Calculations on Ti2CN (P3m1) with hybrid DFT (HSE06) yield a computed energy gap of 0.00 eV.